We ran r2SCAN on TiRu3P2 (Pmc21) and found that its enthalpy of formation is -0.83 eV/atom.
When a Ti-for-Sr substitution in SrWO4 (C2/c, monoclinic) (1 out of 4) is calculated with RS-DDH, the computed max. energy gap near E_F is 3.626 eV, the computed gap between the highest occupied and lowest unoccupied levels is 1.780 eV, the cell spin magnetic moment is 2 Bohr magnetons and the maximum local spin moment is 1.393 Bohr magnetons.
We ran HSE06 on Se substituting for N in CuBC4N4 (P-43m) (25% Se) and found that its cell spin magnetic moment is 1 Bohr magnetons and its maximum local spin moment is 0.351 Bohr magnetons.
We ran PBEsol on In substituting for Si in Ti5Si3 (P63/mcm) (1 in 12) and found that its energy of substitution is 2.31 eV.
When a Mo-for-Ti substitution in TiRu3RhAl3 (P4mm, tetragonal) (1 out of 4) is calculated with HISS, the electronic DOS in a window of about ±0.4 eV centered on the Fermi energy is 0.254 states/eV per atom.
When BiIn3Se6 (P2_1/m, monoclinic) is calculated with PBEsol (remark: without LO-TO splitting), the top zone-centre optical mode is 215 cm⁻¹.
When the (11-20) surface of CsMnVCl6 (P312) (6.3 Å film) is calculated with r²SCAN+rVV10, the ionization potential (IP) is 6.29 eV.
When CaAl2B2O7 (R-3c, rhombohedral) is calculated with PBEsol, the average electron effective mass is 0.54 m_e.
We ran BEEF-vdW on La2Pt4GeSi3 (P-4m2, tetragonal) and found that its electronic DOS in a window of about ±0.4 eV centered on the Fermi energy is 0.521 states/eV per atom.
When a neutral Sb interstitial in InSbCl6 (P312) (24-atom cell, from the pure elements) is calculated with r²SCAN+D3(BJ), the E_f is 1.95 eV.
We ran r2SCAN on a (100) slab of TiMn2Ga3 (t_film ≈ 8 Å, surface ∥ parent {110}_tet) (remark: doubtful) and found that its workfunction is 4.26 eV.
We ran HSE06 on a neutral missing Ge atom (site 1 of 3) in Sr2Ir3AgGe4 (C222, orthorhombic) (supercell of 30 atoms) and found that its electronic DOS in a window of about ±0.4 eV centered on the Fermi energy is 0.470 states/eV per atom.